First-principles data

r²SCAN on HSE06 geometries predicts that a Sn-for-Hf substitution paired with an Al-for-Hf substitution in m-HfO₂ (charge 0, spin 1/2, about C1 symmetry, nucleus: Hf with 7 O at 2.03 to 2.28 Å, 2.28 Å from the atom with the most spin) (remark: a lower, rearranged state exists) has a site spin magnetisation (Voronoi-cell integration) of -0.011 electrons.

r²SCAN on HSE06 geometries predicts that Hg on Si's site in 4H-SiC (space group P63mc) (4H polytype, charge 0, spin 1, on the hexagonal site of Si, about Cs symmetry, nucleus: Hg with 4 C at 2.12 to 2.21 Å, part of the defect, 2.21 Å from the atom with the most spin) has a site spin magnetisation (Voronoi-cell integration) of 0.202 electrons.

hybrid DFT (HSE06) gives a substitutional Sn dopant paired with a substitutional S dopant in diamond cubic Si (charge +1, spin 1/2, about C3v symmetry, nucleus: Si with 4 Si at 2.36 Å, 5.86 Å from the atom with the most spin, mean of 6 alike) (remark: probably depends on the cell's size) a site spin magnetisation (Voronoi-cell integration) of 0.007 electrons, a spin-up minus spin-down s occupation in the atom's PAW sphere of 0.002 electrons and a p-orbital spin population in the atom's PAW sphere of 0.001 electrons.

r²SCAN on HSE06 geometries gives the O vacancy paired with a Nb-for-Zr substitution in monoclinic ZrO₂ (charge +2, spin 1/2, on the O site with 3 Zr at a mean 2.09 Å, about C1 symmetry, nucleus: Zr with 6 O at 2.04 to 2.24 Å, 3.57 Å from the atom with the most spin) a site spin magnetisation (Voronoi-cell integration) of 0.061 electrons.